Simulation summary

Compound  Space group  Case  Method  Remark  Result
Ni6AuAg3In2  P3m1  neutral Au on the In site (13-fold site), 36 atoms per supercell, pure elements as reference  PET-OMat-S (machine-learned potential)  -  E_f 0.5 eV
AgCuO2(010) surface  P2_1/c  6.5 Å slab  r2SCAN meta-GGA  -  electron affinity χ 5.1 eV
AgSn2Sb  R-3m  -  DFT (PBEsol)  -  Debye temperature from elastic constants 164.8 K
CdSn7O8  Amm2  neutral vacancy on the Sn sublattice (site 3 of 5), 32 atoms per supercell, pure elements as reference  HSE06+D3(BJ)  doubtful: it includes the strain energy of another functional's geometry  E_f 2.6 eV
C54 TiSi2  -  substitutional Pb on the Ti site, 1 out of 12  r²SCAN+SOC  -  density of electronic states g(E) within roughly 0.4 eV on either side of the Fermi level 0.366 states/eV per atom
MgNbPt2(110) surface  P4/mmm  8.1 Å slab  MS-PBEl  -  work function φ 4.4 eV
B4C  Cm  substitutional Ge on the C site (site 1 of 3), 1 out of 12  GAM  doubtful: it includes the strain energy of another functional's geometry  energy of substitution 2.2 eV
Rh3Ni4  -  film, in (001) orientation,, film thickness ~12 Å, {100}-oriented with respect to the parent cubic axes  PBEsol+SOC  -  density of electronic states g(E) within roughly 0.2 eV on either side of the Fermi level 1.842 states/eV per atom; maximum spin magnetic moment on a single atom 0.696 Bohr magnetons; max. abs. orbital moment on a single atom 0.057 Bohr magnetons